Computed values

Task: estimate the rev-vdW-DF2 result for Sb in place of one W atom in the top plane of the W(110) surface.
Answer: height of Sb above the clean surface's top atoms 0.59 Å, displacement of Sb from the lattice site 0.59 Å, distance from Sb to the nearest W 2.86 Å, Bader charge of Sb -0.30 e and largest displacement of a host atom 0.07 Å

Task: estimate the rev-vdW-DF2 result for Si-terminated ZrSi2(021) with one Zr atom 4.6 Å below the surface replaced by Sb (axes c < a < b) (remark: metastable, as a structure with a displaced host atom lies lower).
Answer: height of Sb above the clean surface's top atoms -4.10 Å, displacement of Sb from the lattice site 0.64 Å, distance from Sb to the nearest Si 2.68 Å, Bader charge of Sb 0.15 e and largest displacement of a host atom 0.55 Å

Task: estimate the rev-vdW-DF2 result for substitutional Sb at the Ni site 4.0 Å below the Ni/Si-terminated NiSi(111) surface (lattice constants ordered b < a < c) (remark: metastable, as a structure with a displaced host atom lies over 1 eV lower).
Answer: height of Sb above the clean surface's top atoms -3.85 Å, displacement of Sb from the lattice site 0.15 Å, distance from Sb to the nearest Si 2.58 Å, distance from Sb to the nearest Ni 2.65 Å, Bader charge of Sb 0.06 e and largest displacement of a host atom 0.45 Å

Q: What does rev-vdW-DF2 give for the Sb_Si defect in the first atomic layer of Si-terminated t-WSi2(112)?
A: The height of Sb above the clean surface's top atoms is 0.58 Å, the displacement of Sb from the lattice site is 0.59 Å, the distance from Sb to the nearest Si is 2.74 Å, the distance from Sb to the nearest W is 2.86 Å, the Bader charge of Sb is 0.10 e and the largest displacement of a host atom is 0.20 Å.

Q: What does rev-vdW-DF2 give for substitutional Sb at the Co site 0.1 Å below the Co/Si-terminated CoSi(100) surface (Sb displaced from the lattice site after relaxation) (remark: metastable, as the impurity lies lower away from the site)?
A: The height of Sb above the clean surface's top atoms is 1.00 Å, the displacement of Sb from the lattice site is 1.11 Å, the distance from Sb to the nearest Si is 2.64 Å, the distance from Sb to the nearest Co is 2.91 Å, the Bader charge of Sb is 0.13 e and the largest displacement of a host atom is 0.21 Å.

Task: estimate the rev-vdW-DF2 result for substitutional Sb on the Rh site 0.8 Å below the Si-terminated (011) surface of MnP-type RhSi (cell edges b₀ < a₀ < c₀, Sb sits off the site in the optimized structure).
Answer: height of Sb above the clean surface's top atoms 0.97 Å, displacement of Sb from the lattice site 1.78 Å, distance from Sb to the nearest Si 2.64 Å, distance from Sb to the nearest Rh 2.79 Å, Bader charge of Sb 0.24 e and largest displacement of a host atom 0.51 Å

Task: estimate the rev-vdW-DF2 result for the Sb_Ni substitutional defect 4.4 Å beneath the Ni-terminated (100) surface of δ-Ni2Si (lattice constants ordered b < a < c) (remark: run without spin, though it may be magnetic).
Answer: height of Sb above the clean surface's top atoms -4.19 Å, displacement of Sb from the lattice site 0.23 Å, distance from Sb to the nearest Ni 2.53 Å, distance from Sb to the nearest Si 2.65 Å, Bader charge of Sb 0.33 e and largest displacement of a host atom 0.60 Å

Q: What does rev-vdW-DF2 give for Sb in place of one Co atom 3.8 Å below the Si-terminated CoSi2(111) surface (remark: metastable, as a structure with a displaced host atom lies lower)?
A: The height of Sb above the clean surface's top atoms is -3.49 Å, the displacement of Sb from the lattice site is 0.29 Å, the distance from Sb to the nearest Si is 2.64 Å, the Bader charge of Sb is -0.41 e and the largest displacement of a host atom is 0.82 Å.